{"formula": "anatase TiO2", "case": "Y at the Ti position paired with a vacancy on the O sublattice", "xc": "HSE06", "remark": "shallow levels aren't counted", "highest stable charge [e]": 2}
{"formula": "NiAs-type AuSn", "case": "Ru as a dilute alloying solute", "xc": "r2SCAN", "remark": "it replaces Au", "heat of solution at saturation [eV]": 0.21, "change of volume [Å³ per solute atom]": -11.3}
{"formula": "Cu2CdSnTe2S2", "sg": "Fmm2", "xc": "r2SCAN+rVV10 with HSE06 band edges", "p type limit above valence band [eV]": -0.10, "n type limit below conduction band [eV]": 0.15}
{"formula": "O2 Pr2 Se1", "sg": "P-3m1", "case": "(10-10) face, half a plane of Se termination above PrO, from the bulk band edges", "xc": "HSE06", "remark": "4f levels left out", "electron affinity [eV]": 2.82}
{"formula": "kesterite-type Cu2ZnSnS4", "case": "vacancy on the Cu sublattice, site 2c at 0 0.5 0.25", "xc": "HSE06", "transition level above valence band (0/-1) [eV]": 0.06, "transition level below conduction band (0/-1) [eV]": 1.25}
{"formula": "hcp Al", "case": "(10-10) face, Al termination above Al", "xc": "r2SCAN", "tensile surface stress averaged over directions [N/m]": 1.5}
{"formula": "beta-SrCN2", "case": "Y at the Sr position", "xc": "DD-RSH-CAM", "transition level above valence band (+1/-1) [eV]": 5.49, "transition level below conduction band (+1/-1) [eV]": 0.48}
{"formula": "rutile SnO2", "sg": "P42/mnm", "case": "Ta on Sn's site next to a vacancy of Sn", "xc": "HSE06", "remark": "Ta_Sn–v_Sn(+2) can rearrange into a lower defect; the host may rearrange around Ta_Sn–v_Sn(+2); a lower state of Ta_Sn–v_Sn(+2) may be missing; Ta_Sn–v_Sn can rearrange into a lower defect; v_Sn(0) can rearrange into a lower defect; the host may rearrange around v_Sn(0); v_Sn can rearrange into a lower defect", "binding energy (positive if they attract) (Fermi level at the valence band's top) [eV]": 2.79}
{"formula": "Al1 Ga7 O12", "sg": "P-1", "case": "interstitial Ga", "xc": "HSE06", "transition level above valence band (+3/+1) [eV]": 3.71, "transition level below conduction band (+3/+1) [eV]": 0.67}
{"formula": "Cr0.5V0.5B", "sg": "Cmcm", "case": "randomly substituted solid solution", "xc": "r2SCAN", "mean sizes of spin moments in atomic spheres (Cr) [μB]": 0.23}
{"formula": "Ba1 O6 Sr5", "sg": "C2/m", "case": "(131) face, Ba1 O6 Sr5 termination above Ba1 O6 Sr5, from the bulk band edges", "xc": "HSE06", "electron affinity [eV]": -0.02}
{"formula": "PKU-5 (Al4B6O15)", "case": "B on Al's site, site 3a at 0 0 0", "xc": "r2SCAN with HSE06 band edges", "unpaired electrons (charge +1)": 1, "unpaired electrons (charge 0)": 0.00, "unpaired electrons (charge -1)": 1, "unpaired electrons (charge -2)": 0.00}